DFT results

At the a learned potential (on structures that it relaxed and DFT didn't) level, NaO6TaW (Pnma, no. 62) (ion: Na, by: vacancy, directions: 1) shows a ML-potential V_Na hopping barrier E_mig for the easiest percolating pathway of 0.35 eV.